{"formula": "ordered Mg₀.₂₅Cd₀.₂₅Zn₀.₅O", "sg": "I-4, #82", "case": "V_Zn⁰ center (site 1 of 2), 32-atom cell", "xc": "MS0", "net spin moment of the cell [μB]": 2, "largest spin moment on one atom [μB]": 0.413}
{"formula": "bismuth vanadium oxide Bi₄V₂O₁₁", "sg": "P-1, #2", "case": "Zr_Bi center (site 2 of 2), 1 in 8", "xc": "r2SCAN", "net spin moment of the cell [μB]": 1, "largest spin moment on one atom [μB]": 0.633}
{"formula": "stannite-type SnCdCu₂Te₄", "case": "Mn_Cu center, 25% Mn", "xc": "r2SCAN", "remark": "doubtful: the moment doesn't fit the electron count, so bands are partly filled on this k-mesh", "net spin moment of the cell [μB]": 4.293, "largest spin moment on one atom [μB]": 4.407}
{"formula": "orthorhombic TiCaO₃", "case": "substitutional vanadium impurity at the Ti site, 1 in 8", "xc": "PBEsol", "net spin moment of the cell [μB]": 1, "largest spin moment on one atom [μB]": 0.620}
{"formula": "silver iron tin sulfide Ag₂FeSnS₄", "sg": "Fmm2, #42", "case": "Al_Sn center, 1 in 4", "xc": "MS1", "remark": "doubtful", "net spin moment of the cell [μB]": 0.128, "largest spin moment on one atom [μB]": 3.346}
{"formula": "Ti3CrN4", "sg": "Pmmm", "case": "neutral Cr vacancy, 32-atom cell", "xc": "r2SCAN", "remark": "doubtful", "net spin moment of the cell [μB]": 5.402}
{"formula": "PNO", "sg": "P3₂, #145", "case": "C_N center, 11.1% C", "xc": "PBEsol", "net spin moment of the cell [μB]": 1, "largest spin moment on one atom [μB]": 0.387}
{"formula": "Zn₅CdSSe₅", "sg": "P3m1, #156", "case": "In_Zn center (site 1 of 5), 1 in 15", "xc": "r2SCAN", "remark": "doubtful: the moment doesn't fit the electron count, so bands are partly filled on this k-mesh", "net spin moment of the cell [μB]": 0.875, "largest spin moment on one atom [μB]": 0.210}
{"formula": "calcium aluminum oxide Ca₂Al₂O₅", "sg": "Ima2, #46", "case": "Be_Al center (4-fold site), 1 in 8", "xc": "HSE06", "remark": "doubtful", "net spin moment of the cell [μB]": 0.500, "largest spin moment on one atom [μB]": 0.115}
{"formula": "Mn-Pd-Ga compound MnPd₁₄Ga", "sg": "P4/mmm, #123", "case": "V_Pd⁰ center (site 5 of 5), 32-atom cell", "xc": "HSE06", "remark": "doubtful", "net spin moment of the cell [μB]": 15.78}
{"formula": "Ba₂KO₆I", "sg": "R-3, #148", "case": "K_Ba⁰ center, 30-atom cell", "xc": "r2SCAN+rVV10", "net spin moment of the cell [μB]": 1, "largest spin moment on one atom [μB]": 0.140}
{"formula": "Cd₄Mg₂S₅Se", "sg": "Cm, #8", "case": "Mn_Cd center (site 2 of 4), 1 in 12", "xc": "LDA", "net spin moment of the cell [μB]": 5, "largest spin moment on one atom [μB]": 4.648}